Relaxed structures from a DFT study of CH3CCCCH2 adsorbed on Al/Rh-terminated RhAl(110) precovered with 4.9 AlCl per nm²

They can include metastable forms and reference structures, such as a clean host or a free molecule. Learned potentials proposed many of the starting structures, and made any amorphous part.

A slab (Al37C5Cl5H5Rh32), relaxed in rev-vdW-DF2 with the first 32 atoms held:
84
Lattice="10.3569 0 0 -3.4523 9.7646 0 0 0 25" pbc="T T F"
Rh 0.863 1.221 6
Al 3.452 1.221 6
Rh 6.042 1.221 6
Al 8.631 1.221 6
Al 0 3.662 6
Rh 2.589 3.662 6
Al 5.178 3.662 6
Rh 7.768 3.662 6
Rh -0.863 6.103 6
Al 1.726 6.103 6
Rh 4.315 6.103 6
Al 6.905 6.103 6
Al -1.726 8.544 6
Rh 0.863 8.544 6
Al 3.452 8.544 6
Rh 6.042 8.544 6
Al 0 0 8.114
Rh 2.589 0 8.114
Al 5.178 0 8.114
Rh 7.768 0 8.114
Rh -0.863 2.441 8.114
Al 1.726 2.441 8.114
Rh 4.315 2.441 8.114
Al 6.905 2.441 8.114
Al -1.726 4.882 8.114
Rh 0.863 4.882 8.114
Al 3.452 4.882 8.114
Rh 6.042 4.882 8.114
Rh -2.589 7.324 8.114
Al 0 7.324 8.114
Rh 2.589 7.324 8.114
Al 5.179 7.324 8.114
Rh 0.855 1.222 10.156
Al 3.471 1.223 10.187
Rh 6.077 1.214 10.208
Al 8.622 1.212 10.234
Rh 7.781 3.65 10.231
Al -0.009 3.657 10.224
Rh 2.569 3.696 10.205
Al 5.199 3.679 10.226
Al -1.725 8.523 10.223
Rh 0.892 8.504 10.211
Al 3.449 8.546 10.238
Rh 6.013 8.538 10.239
Rh -0.867 6.099 10.272
Al 1.717 6.098 10.262
Rh 4.289 6.123 10.262
Al 6.902 6.108 10.268
Rh 2.646 0.049 12.249
Al 1.766 2.406 12.221
Al -3.337 9.752 12.222
Al 5.169 0.023 12.254
Rh 4.318 2.432 12.259
Rh -0.821 2.364 12.394
Al 6.876 2.458 12.441
Al 3.5 4.816 12.366
Al 8.638 4.846 12.37
Rh 6.12 4.877 12.377
Al 5.113 7.331 12.385
Al -0.044 7.395 12.386
Rh 7.734 0.005 12.47
Rh 0.836 4.825 12.487
Rh 2.547 7.309 12.517
Rh -2.544 7.359 12.47
Al 3.483 1.291 14.226
C 5.81 5.661 14.232
C 6.424 6.867 14.183
C 7.123 7.999 14.346
Al 9.066 0.805 14.395
Al 0.213 3.35 14.392
Al 1.608 6.098 14.381
Al 3.225 8.734 14.454
C 7.057 9.173 15.168
H -2.372 9.756 15.177
H 4.138 4.78 15.274
C 5.199 5.038 15.447
Cl 4.837 0.309 15.735
Cl 2.063 2.453 15.713
H 5.7 4.077 15.652
Cl 9.112 2.518 16.063
H 6.673 8.976 16.182
H 5.262 5.689 16.331
Cl 4.042 8.299 16.407
Cl 1.145 5.975 16.46

A slab (Al37C5Cl5H5Rh32), relaxed in rev-vdW-DF2 with the first 32 atoms held:
84
Lattice="10.3569 0 0 -3.4523 9.7646 0 0 0 25" pbc="T T F"
Rh 0.863 1.221 6
Al 3.452 1.221 6
Rh 6.042 1.221 6
Al 8.631 1.221 6
Al 0 3.662 6
Rh 2.589 3.662 6
Al 5.178 3.662 6
Rh 7.768 3.662 6
Rh -0.863 6.103 6
Al 1.726 6.103 6
Rh 4.315 6.103 6
Al 6.905 6.103 6
Al -1.726 8.544 6
Rh 0.863 8.544 6
Al 3.452 8.544 6
Rh 6.042 8.544 6
Al 0 0 8.114
Rh 2.589 0 8.114
Al 5.178 0 8.114
Rh 7.768 0 8.114
Rh -0.863 2.441 8.114
Al 1.726 2.441 8.114
Rh 4.315 2.441 8.114
Al 6.905 2.441 8.114
Al -1.726 4.882 8.114
Rh 0.863 4.882 8.114
Al 3.452 4.882 8.114
Rh 6.042 4.882 8.114
Rh -2.589 7.324 8.114
Al 0 7.324 8.114
Rh 2.589 7.324 8.114
Al 5.179 7.324 8.114
Rh 0.889 1.213 10.224
Rh 6.017 1.226 10.216
Al 8.641 1.223 10.216
Al 0 3.648 10.198
Rh 2.638 3.632 10.212
Al 5.194 3.653 10.225
Rh 7.8 3.675 10.228
Al 1.735 6.11 10.216
Rh 4.345 6.088 10.241
Al 6.904 6.111 10.224
Al -1.735 8.543 10.22
Al 3.429 8.509 10.25
Rh 6.032 8.531 10.189
Al 3.469 1.212 10.251
Rh -0.887 6.13 10.267
Rh 0.825 8.563 10.257
Al 10.307 0.016 12.227
Al 6.981 2.419 12.232
Rh 0.98 4.754 12.203
Rh 7.774 0.027 12.282
Al 1.771 2.408 12.315
Rh 6.103 4.847 12.411
Al -1.712 4.911 12.389
Al 3.509 4.862 12.373
Rh 2.542 7.159 12.371
Al -0.006 7.354 12.395
Al 5.087 7.373 12.422
Rh 7.689 7.38 12.383
Al 1.818 9.697 12.376
Rh -0.761 2.433 12.473
Rh 4.36 2.438 12.518
Rh -0.86 9.753 12.519
C -0.453 4.723 14.011
C 0.53 5.7 14.04
C 1.273 6.816 14.14
Al 8.541 1.074 14.283
Al 7.039 6.051 14.344
Al 3.451 1.22 14.399
Al 5.524 3.504 14.397
Al -2.078 8.675 14.378
C -0.418 3.352 14.546
H 0.526 3.048 15.028
H 9.106 3.199 15.25
H 1.619 8.66 15.233
C 1.561 7.574 15.41
Cl 10.032 0.136 15.767
Cl 6.976 2.021 15.758
H 2.555 7.272 15.782
Cl 5.551 5.077 16.086
Cl -2.042 7.076 16.091
H 0.819 7.371 16.199
Cl 3.314 1.352 16.529

A slab (Al37C5Cl5H5Rh32), relaxed in rev-vdW-DF2 with the first 32 atoms held:
84
Lattice="10.3569 0 0 -3.4523 9.7646 0 0 0 25" pbc="T T F"
Rh 0.863 1.221 6
Al 3.452 1.221 6
Rh 6.042 1.221 6
Al 8.631 1.221 6
Al 0 3.662 6
Rh 2.589 3.662 6
Al 5.178 3.662 6
Rh 7.768 3.662 6
Rh -0.863 6.103 6
Al 1.726 6.103 6
Rh 4.315 6.103 6
Al 6.905 6.103 6
Al -1.726 8.544 6
Rh 0.863 8.544 6
Al 3.452 8.544 6
Rh 6.042 8.544 6
Al 0 0 8.114
Rh 2.589 0 8.114
Al 5.178 0 8.114
Rh 7.768 0 8.114
Rh -0.863 2.441 8.114
Al 1.726 2.441 8.114
Rh 4.315 2.441 8.114
Al 6.905 2.441 8.114
Al -1.726 4.882 8.114
Rh 0.863 4.882 8.114
Al 3.452 4.882 8.114
Rh 6.042 4.882 8.114
Rh -2.589 7.324 8.114
Al 0 7.324 8.114
Rh 2.589 7.324 8.114
Al 5.179 7.324 8.114
Rh 0.855 1.222 10.156
Al 3.471 1.224 10.187
Rh 6.077 1.214 10.207
Al 8.623 1.212 10.234
Rh 7.781 3.649 10.23
Al -0.009 3.657 10.225
Rh 2.568 3.696 10.205
Al 5.2 3.679 10.226
Al -1.725 8.523 10.223
Rh 0.892 8.504 10.211
Al 3.449 8.546 10.238
Rh 6.013 8.538 10.239
Rh -0.867 6.099 10.272
Al 1.717 6.098 10.262
Rh 4.289 6.123 10.262
Al 6.902 6.108 10.268
Rh 2.646 0.049 12.248
Al 1.766 2.407 12.221
Al -3.337 9.752 12.222
Al 5.169 0.024 12.253
Rh 4.318 2.433 12.259
Rh -0.821 2.364 12.394
Al 6.876 2.459 12.442
Al 3.5 4.816 12.365
Al 8.638 4.846 12.37
Rh 6.12 4.877 12.376
Al 5.112 7.33 12.386
Al -0.043 7.395 12.386
Rh 7.735 0.005 12.47
Rh 0.837 4.826 12.488
Rh 2.547 7.309 12.518
Rh -2.544 7.359 12.47
Al 3.482 1.291 14.225
C 5.803 5.669 14.228
C 6.427 6.87 14.181
C 7.126 8.002 14.346
Al 9.067 0.804 14.396
Al 0.213 3.35 14.392
Al 1.611 6.098 14.383
Al 3.224 8.736 14.453
C 7.062 9.176 15.168
H -2.368 9.758 15.176
H 4.155 4.716 15.251
C 5.192 5.048 15.445
Cl 4.832 0.307 15.735
Cl 2.062 2.454 15.713
H 5.747 4.126 15.691
Cl 9.111 2.518 16.063
H 6.68 8.979 16.182
H 5.194 5.725 16.31
Cl 4.047 8.32 16.409
Cl 1.157 5.98 16.463

A slab (Al37C5Cl5H5Rh32), relaxed in rev-vdW-DF2 with the first 32 atoms held:
84
Lattice="10.3569 0 0 -3.4523 9.7646 0 0 0 25" pbc="T T F"
Rh 0.863 1.221 6
Al 3.452 1.221 6
Rh 6.042 1.221 6
Al 8.631 1.221 6
Al 0 3.662 6
Rh 2.589 3.662 6
Al 5.178 3.662 6
Rh 7.768 3.662 6
Rh -0.863 6.103 6
Al 1.726 6.103 6
Rh 4.315 6.103 6
Al 6.905 6.103 6
Al -1.726 8.544 6
Rh 0.863 8.544 6
Al 3.452 8.544 6
Rh 6.042 8.544 6
Al 0 0 8.114
Rh 2.589 0 8.114
Al 5.178 0 8.114
Rh 7.768 0 8.114
Rh -0.863 2.441 8.114
Al 1.726 2.441 8.114
Rh 4.315 2.441 8.114
Al 6.905 2.441 8.114
Al -1.726 4.882 8.114
Rh 0.863 4.882 8.114
Al 3.452 4.882 8.114
Rh 6.042 4.882 8.114
Rh -2.589 7.324 8.114
Al 0 7.324 8.114
Rh 2.589 7.324 8.114
Al 5.179 7.324 8.114
Rh 0.855 1.248 10.246
Rh 6.061 1.204 10.246
Al 8.626 1.216 10.213
Al 5.169 3.642 10.233
Rh 7.776 3.644 10.173
Al 0.012 3.667 10.21
Rh -0.81 6.094 10.204
Rh 4.278 6.107 10.208
Al 6.906 6.103 10.182
Al 3.448 8.537 10.234
Al -1.694 8.568 10.219
Rh 6.017 8.563 10.191
Al 3.461 1.225 10.281
Rh 2.572 3.644 10.296
Al 1.735 6.093 10.263
Rh 0.887 8.527 10.257
Al 8.599 4.906 12.207
Rh 7.764 7.299 12.231
Al 3.548 4.839 12.34
Rh 6.078 4.942 12.265
Al 5.207 7.302 12.259
Al -3.4 9.685 12.26
Rh 4.46 2.403 12.428
Al 6.908 2.519 12.351
Rh 9.437 2.47 12.351
Al -0.048 7.316 12.413
Rh -0.797 9.703 12.387
Al 1.751 9.722 12.362
Al 1.641 2.419 12.493
Rh 0.861 4.862 12.486
Rh 2.627 7.303 12.536
Rh 4.347 9.732 12.462
C 2.343 1.422 14.116
Al 6.954 6.168 14.223
Al 8.775 1.2 14.267
C 3.576 2.011 14.416
Al -0.338 3.812 14.37
Al 1.826 5.964 14.393
Al 3.677 8.446 14.483
C 2.053 0.114 14.567
C 4.654 2.588 14.71
H -2.439 9.559 14.686
H -0.704 9.356 15.235
H 6.594 2.985 15.54
C 5.527 3.19 15.72
H 5.403 4.286 15.747
Cl -1.833 5.225 15.713
Cl 5.582 7.228 15.739
Cl -0.649 2.13 16.131
Cl 2.888 9.301 16.299
Cl 1.99 5.589 16.486
H 5.268 2.787 16.712

A slab (Al37Cl5Rh32), relaxed in rev-vdW-DF2 with the first 32 atoms held:
74
Lattice="10.3569 0 0 -3.4523 9.7646 0 0 0 25" pbc="T T F"
Rh 0.863 1.221 6
Al 3.452 1.221 6
Rh 6.042 1.221 6
Al 8.631 1.221 6
Al 0 3.662 6
Rh 2.589 3.662 6
Al 5.178 3.662 6
Rh 7.768 3.662 6
Rh -0.863 6.103 6
Al 1.726 6.103 6
Rh 4.315 6.103 6
Al 6.905 6.103 6
Al -1.726 8.544 6
Rh 0.863 8.544 6
Al 3.452 8.544 6
Rh 6.042 8.544 6
Al 0 0 8.114
Rh 2.589 0 8.114
Al 5.178 0 8.114
Rh 7.768 0 8.114
Rh -0.863 2.441 8.114
Al 1.726 2.441 8.114
Rh 4.315 2.441 8.114
Al 6.905 2.441 8.114
Al -1.726 4.882 8.114
Rh 0.863 4.882 8.114
Al 3.452 4.882 8.114
Rh 6.042 4.882 8.114
Rh -2.589 7.324 8.114
Al 0 7.324 8.114
Rh 2.589 7.324 8.114
Al 5.179 7.324 8.114
Rh 0.909 1.212 10.212
Rh 5.996 1.229 10.212
Al 8.631 1.221 10.203
Rh 2.642 3.629 10.24
Al 0.024 3.687 10.227
Al 5.178 3.659 10.236
Rh 7.767 3.684 10.187
Rh -0.906 6.137 10.23
Al 1.726 6.103 10.244
Rh 4.358 6.069 10.23
Al 6.905 6.103 10.23
Al -1.726 8.547 10.236
Al 3.428 8.519 10.227
Rh 6.042 8.522 10.187
Rh 0.81 8.577 10.241
Al 3.452 1.221 10.28
Al 10.316 0.017 12.218
Al 6.946 2.424 12.217
Rh 0.866 4.886 12.249
Rh 2.587 7.321 12.249
Rh 7.776 0.031 12.275
Rh 9.486 2.411 12.275
Al 1.65 2.496 12.415
Al -1.639 4.821 12.409
Al 3.401 4.937 12.443
Rh 6.101 4.86 12.411
Al 0.051 7.269 12.443
Rh 7.708 7.346 12.412
Al 5.091 7.385 12.409
Al 1.802 9.71 12.416
Rh 4.324 2.466 12.536
Rh -0.872 9.74 12.537
Al 8.631 1.221 14.229
Al 3.451 1.223 14.41
Al 5.527 3.525 14.405
Al 6.904 6.103 14.365
Al -2.074 8.681 14.406
Cl 10.106 0.171 15.736
Cl 7.154 2.271 15.736
Cl 5.474 5.172 16.06
Cl -2.021 7.036 16.061
Cl 3.45 1.231 16.541
